| Compound | Space group | Functional | Mean atomic volume [Å^3/atom] |
|---|---|---|---|
| BaPbCa2Te4 | P4/mmm | DFT-PBEsol | 34.9 |